formula & symmetry & system & experiment & functional & remark & result \\
\hline
η-carbide-type Ti4Cu2O & - & cadmium replacing titanium (6-fold site), 1 in every 16 substituted & - & DFT-r2SCAN & - & density of states within about 0.4 eV of the Fermi energy 0.671 states/eV per atom; near-EF spin polarization -13.54 %; total spin magnetic moment of the cell 8.861 μB; highest spin magnetic moment among all atomic sites 0.450 μB \\
tetragonal LaCoSb2(101) surface & P4/nmm, #129 & film thickness 8.0 Å & - & DFT-HSE06 & - & net magnetization 0.48 μ_B/atom \\
orthorhombic Mg3Y2Co2(100) surface & Cmmm, #65 & film thickness 5.6 Å & - & DFT-PBEsol & - & electron work function 3.52 eV \\
monoclinic SrTlO2Br(001) surface & P2_1/m, #11 & film thickness 16.4 Å & - & DFT-HSE06 & - & electron affinity (EA) 2.99 eV \\
Pt2Ag3 & - & (110) film, about 9 Å thick ({210} on the underlying cubic axes), with Li for the outermost Ag & - & DFT-HSE06 & - & density of states within about 0.2 eV of the Fermi energy 0.436 states/eV per atom \\
tetragonal SrGaSi & I4_1md, #109 & neutral interstitial carbon atom, 30-site supercell & - & AM05 & - & density of states within about 0.4 eV of the Fermi energy 0.381 states/eV per atom \\
tetragonal V4Mo3Co & P4/mmm, #123 & tantalum replacing molybdenum (8-fold site), 1 in every 12 substituted & - & PET-OMat-S (machine-learned potential) & - & substitution energy E_sub 0.31 eV \\
trigonal LiCaGaF6 & P312, #149 & neutral fluorine vacancy defect, 27 atoms per supercell, pure elements as reference & - & DFT-r2SCAN & - & formation enthalpy 6.12 eV \\
tetragonal Nb4N5 & I4/m, #87 & - & - & AM05 & - & density of states within about 0.4 eV of the Fermi energy 0.246 states/eV per atom \\
YNiGe2 & Cmcm & (001) surface, 8.3 Å film & - & HSE03 & - & electron work function 4.15 eV \\
monoclinic aluminum niobate (AlNbO4) & C2/c, #15 & neutral interstitial hydrogen atom, 24 atoms per supercell, pure elements as reference & - & DFT-HSE06 & doubtful: it includes the strain energy of another functional's geometry & formation enthalpy 0.72 eV \\
trigonal W2TiSiC4(11-20) surface & P3m1, #156 & film thickness 6.4 Å & - & r2SCAN+SOC & doubtful: it includes the strain energy of another functional's geometry & surface energy per unit area 1.52 J/m2 \\
ZrNi2Si2 & P4/nmm & (100) surface, 5.7 Å film & - & DFT-r2SCAN & - & calculated E_gap 0.00 eV \\
InAlSe3 & - & arsenic replacing selenium (next to 3 Al) in a sheet, As doping level: 8.33% & - & DFT-HSE06 & doubtful & calculated largest eigenvalue gap in the neighborhood of the Fermi level 2.087 eV; total spin magnetic moment of the cell 1 μB; highest spin magnetic moment among all atomic sites 0.185 μB \\
orthorhombic Sc2In2GaN5(010) surface & Immm, #71 & film thickness 6.8 Å & - & optB88-vdW & doubtful: it includes the strain energy of another functional's geometry & surface energy per unit area 1.05 J/m2 \\
Mg7Y3Ru & P63/mmc & Ni substituting for Ru, 1 in 4 & - & BLYP & - & density of states within about 0.4 eV of the Fermi energy 0.703 states/eV per atom \\
triclinic NiCO5 & P1, #1 & 2D sheet, 1-layer & - & TASK & doubtful: the run may have ended in a false, metastable or unconverged electronic or spin state & net magnetization 0.29 μ_B/atom \\
hexagonal zinc telluride (ZnTe) & P6_422, #181 & rhodium replacing zinc, 1 in every 12 substituted & undoped ZnTe (sphalerite, F-43m): band gap = 2.2 eV & GW (G₀W₀@r2SCAN) & - & calculated largest eigenvalue gap in the neighborhood of the Fermi level 0.591 eV; calculated energy gap between occupied and unoccupied states 0.591 eV \\
tetragonal Ir3Ni(110) surface & P4/mmm, #123 & film thickness 3.8 Å & - & DFT-HSE06 & - & density of states within about 0.2 eV of the Fermi energy 1.119 states/eV per atom \\
monoclinic MgSn5Te6 & C2/m, #12 & bismuth replacing tin (site 2 of 3), 1 in every 15 substituted & - & SCAN+rVV10 & doubtful: it includes the strain energy of another functional's geometry & substitution energy E_sub 0.64 eV \\
orthorhombic In2AlAs3(110) surface & C222_1, #20 & film thickness 11.3 Å & - & DFT-HSE06 & - & electron affinity (EA) 3.55 eV \\
SrCaAg & C2/m & (001) surface, 21.7 Å film & - & DFT-PBEsol & - & electron work function 2.76 eV \\
orthorhombic zinc titanium nitride (ZnTiN2) & Pna2_1, #33 & (010) surface, film thickness 6.5 Å & - & DFT-PBEsol & - & surface energy per unit area 1.73 J/m2 \\
Al2B4SbPAs4 & Cm & - & - & HSE12s & - & atomic volume 16.7 Å3/atom \\
trigonal Ti6NO2(11-20) surface & P-31m, #162 & film thickness 10.2 Å & - & PBEsol+U & - & electron work function 3.59 eV \\
CrRu3 & Imm2 & (100) surface, 8.0 Å film & - & r2SCAN+rVV10 & doubtful: a missing or small moment may come from starting with too little spin, or none & electron work function 4.37 eV \\
orthorhombic CrPd5Au6(001) surface & Immm, #71 & film thickness 11.9 Å & - & DFT-PBEsol & not the ground state & calculated E_gap 0.00 eV \\
alpha-molybdenum diboride & P6/mmm, #191 & zirconium replacing molybdenum, Zr doping level: 5.56% & - & DFT-r2SCAN & - & density of states within about 0.4 eV of the Fermi energy 0.462 states/eV per atom \\
Pd3PtAu2Zn2 & I4mm & - & - & DFT-HSE06 & - & density of states within about 0.4 eV of the Fermi energy 0.223 states/eV per atom \\
triclinic vanadium(III) sulfide (V2S3) & P-1, #2 & chlorine replacing sulfur (site 2 of 3), 1 in every 18 substituted & - & DFT-r2SCAN & doubtful & substitution energy E_sub -0.58 eV \\
A15 Cr3Rh & - & ruthenium replacing rhodium, 1 in every 8 substituted & - & DFT-PBEsol & doubtful: the cells may be in different spin or electronic states, so their differences needn't come from the stated change & substitution energy E_sub 0.07 eV \\
rhombohedral Cr2TiZr2N5 & R3m, #160 & neutral chromium vacancy defect (site 1 of 2), 40-site supercell & - & DFT-PBEsol & not the ground state & average outward relaxation of the first-neighbor shell around the defect 0.087 Å; maximum host-atom displacement Δr_max 0.112 Å \\